Computed values

r2SCAN meta-GGA predicts that CsPtF6 in R-3m, no. 166 (-1% axial strain in the [1-100] direction) has a computed band gap of 0.00 eV.
GW (G0W0@r²SCAN) gives Na4NiPtSe4 in Cm a computed band gap of 1.51 eV.
r²SCAN-L predicts that BaBi2Al2O7 in R32, no. 155 (-1% axial strain in the [0001] direction) has a computed band gap of 3.50 eV.
LAK predicts that MgIn2SnN4 in Pmm2, no. 25 has a computed band gap of 0.53 eV.
r2SCAN meta-GGA predicts that Co2NiO3 in P-3m1, no. 164 (remark: not the ground state; doubtful) has a computed band gap of 0.00 eV.
r²SCAN+rVV10 gives Zr2Pt3SSe9 in Cm, no. 8 a computed band gap of 0.64 eV.
HSE06 hybrid DFT predicts that Ti2WAl2 in C2/m (-2.4% biaxial strain in the (001) plane) has a computed band gap of 0.00 eV.
r²SCAN+rVV10 predicts that Si2H2Cl4 in P21/c, no. 14 has a computed band gap of 4.96 eV.